First-principles data

Crystal	Case	Functional	Remark	Charge state of lowest formation energy with EF at the VBM of In2O3 in the bixbyite structure [e]	Thermodynamically stable charge state q at EF = Ec of bixbyite In2O3 [e]
W_In-H complex near the amorphous Al2O3/bixbyite In2O3(001) interface	6.6 Å into the bixbyite In2O3 from interface 1	HISS	one site in one model; shallow levels aren't counted; the passivant doesn't stay bonded at the defect	4	3